DFT results

Crystal; Space group; System; Functional; Result
SnSe; -; sheet, +2.25% biaxial strain in its plane; PBE; electron affinity χ 3.51 eV
GaAlB₂N₄; P1, triclinic; ordered P1 structure with 58% unlike-atom pairs; PBEsol; "harmonic average of the effective mass of holes over crystal directions 2.027 m₀; energy relative to the Cm ordering with 54% unlike pairs -39.73 meV atom⁻¹"
PdNi2GeSi2; P4mm; at 4 GPa; PBEsol; computed E_gap 0.00 eV
Sr₃HfSnO₇ (strontium hafnium tin oxide); I4mm, tetragonal; -; PBE; computed E_gap 3.16 eV
PbGeS₂Se₂; -; sheet; revPBE; E_vac − EF 5.77 eV
Cs₂AgInCl₆ double perovskite; Fm3̄m, cubic; -; LDA; computed E_gap 0.64 eV
WMo₃Se₆Te₂; P3m1, trigonal; -; optB88-vdW; harmonic average of the effective mass of holes over crystal directions 1.219 m₀
Zr₂PtNiSi₄ (zirconium platinum nickel silicide); Pm, monoclinic; -; LDA; electronic density of states near the Fermi level (within about 0.2 eV) 0.290 states/eV per atom